{"formula": "Al(CH3)2Cl adsorbed on Al/Co-terminated CoAl(110) precovered with 1.9 (EtCp) per nm²", "case": "1.6 nm² cell", "xc": "rev-vdW-DF2", "remark": "the program warned about an electronic state; it may split as it lands", "d_min(Al–Co), adsorbate Al to surface Co [Å]": 2.45, "nearest-neighbor distance from adsorbate Al to surface Al [Å]": 3.04, "d_min(Cl–Co), adsorbate Cl to surface Co [Å]": 2.33, "longest Al-C bond length in the adsorbate [Å]": 2.01, "Al–Cl bond length in the adsorbate [Å]": 2.43}
{"formula": "bond scission of adsorbed CH2CHC(O)CHCHC that gives CH2CHC(O)CHCC* and H* on rhodium (211)", "xc": "rev-vdW-DF2", "remark": "not checked against measurements", "surface reaction energy ΔE, each adsorbate in its own cell [eV]": 0.11}
{"formula": "gaseous Mo(NtBu)(NMe2)⁻", "case": "triplet, anion of: (tert-butylimido)(dimethylamido)molybdenum", "xc": "ωB97X-D3(BJ)", "shortest distance from the central molybdenum atom to a ligand nitrogen atom [Å]": 1.746, "longest Mo–N distance from the central atom to a ligand [Å]": 2.021, "N–Mo–N angle [degrees]": 148}
{"formula": "dried non-crystalline SiO2 with strained, surface-exposed Si and free OH at an areal density of 1.4 nm⁻²", "case": "Cl atom (in CH3AlCl; bonded to Al; accepting an H bond from O) of reacted AlMe2Cl (split into CH3AlCl (on O) and CH3 (on Si)), coverage 0.69 per nm²", "xc": "r2SCAN on r2SCAN+rVV10 geometries", "remark": "one small patch, and a learned potential made the glass; the surface is metastable, as it has a lower form; other products may be lower", "ground-state Bader charge of Cl [e]": -0.80, "final-state partial charge on Cl from Bader analysis, including the charge of the core hole [e]": 0.02, "core-hole-induced increase in the adsorbate's Bader electron count (overestimates CT)": 0.10}
{"formula": "an isolated pair of neutral Br and In atoms", "case": "lowest electronic state found, relative to the separate atoms", "xc": "scalar-relativistic Hartree-Fock", "remark": "not checked against measurements", "interatomic potential energy U(r) at r = 1.3 Å [eV]": 55.62, "interatomic potential energy U(r) at r = 1.4 Å [eV]": 36.93, "interatomic potential energy U(r) at r = 1.5 Å [eV]": 24.20, "interatomic potential energy U(r) at r = 1.6 Å [eV]": 15.39, "interatomic potential energy U(r) at r = 1.8 Å [eV]": 5.021, "interatomic potential energy U(r) at r = 2 Å [eV]": 0.122}
{"formula": "gas-phase reaction Mn(CF3)(CO)5 → Mn(CO)5 + CF3", "xc": "a collision-limit estimate on ωB97M-V//PBE0-D3(BJ)", "remark": "not checked against measurements", "maximum possible log10 k∞ at 200 °C, k∞ in s⁻¹": -9.7, "maximum possible log10 k∞ at 300 °C, k∞ in s⁻¹": -4.8, "maximum possible log10 k∞ at 400 °C, k∞ in s⁻¹": -1.4}
{"formula": "gaseous CClBr2I", "case": "name: dibromochloroiodomethane", "xc": "ωB97M-V//ωB97X-D3(BJ)", "remark": "not checked against measurements", "vertical electron affinity [eV]": 0.79, "AEA [eV]": 1.78, "anion VDE [eV]": 2.84}
{"formula": "Ni2Si", "sg": "Pnma", "case": "(102) surface, outer planes as cut: Ni2/Ni2/Ni/Ni at depths of 0.0/0.3/0.8/1.2 Å, axes: 5.0 × 3.7 × 7.0 Å", "xc": "r2SCAN+rVV10//rev-vdW-DF2", "remark": "not checked against measurements", "surface energy σ (at mid-range chemical potentials) [J/m2]": 2.91}
{"formula": "amorphous InGaZnO4 of low density (5.53 g/cm³)", "case": "O atom (bonded to 1 In, 1 Ga and 1 Zn; to 2 In, 1 Ga and 1 Zn without the defect; 2.40 Å from the defect) at an O vacancy holding one H (charge -1; as H on metal; the missing O was bonded to 1 In and 2 Zn; nearest metals Zn at 1.2 Å, In at 1.9 Å, Zn at 2.1 Å, Ga at 3.1 Å and Zn at 3.7 Å)", "xc": "DFT (r2SCAN)", "remark": "such values missed their lab check; a learned potential made the glass; metals trap two of the electrons, and in HSE06 such forms are almost never as stable as charge +1; includes a lasting rearrangement of the glass", "C_Q(¹⁷O) [MHz]": 4.52, "electric field gradient asymmetry parameter": 0.57}
{"formula": "pristine Mo(110) surface", "case": "reaction OH* → O* + H* (ligand's decomposition on a metal; following H2O → OH* + H), 1.12 nm² cell", "xc": "RPBE//r2SCAN+rVV10", "activation energy Ea [eV]": 0.65, "activation energy of the reverse reaction [eV]": 1.68}
{"formula": "α-Al2O3", "sg": "R-3c, #167", "case": "Al-site vacancy, net spin 2 μB at charge +1 and 3 μB at charge 0, in a metastable form at charge 0", "xc": "HISS", "remark": "this method missed its lab check", "charge-state transition level (+1/0) referenced to the VBM [eV]": 1.67, "charge-state transition level (+1/0) under the CBM [eV]": 7.77}
{"formula": "amorphous mixed oxide of indium, gallium and zinc in the atomic proportions 5:1:3", "case": "O atom (bonded to 1 Ga and 2 Zn; 1.67 Å from the defect) at interstitial H (charge -1; as a hydroxyl; nearest metals Ga at 2.4 Å, Ga at 2.5 Å, In at 2.6 Å, Zn at 3.0 Å and In at 3.1 Å)", "xc": "LAK on r2SCAN geometries", "remark": "such values missed their lab check; a learned potential made the glass; it may ionize in a larger cell; metals trap two of the electrons, and in HSE06 such forms are almost never as stable as charge +1; includes a lasting rearrangement of the glass", "C_Q(¹⁷O) [MHz]": -2.79}